DFT results

| Formula | Method | Minimum bond length from adsorbed-species carbon to surface hafnium [Å] | Longest C-H bond length in the adsorbate [Å] | Longest C–C bond in the adsorbed species [Å] |
|---|---|---|---|---|
| CH2CHCHCH adsorbed on Hf/N-terminated HfN(100) | rev-vdW-DF2 | 2.29 | 1.11 | 1.47 |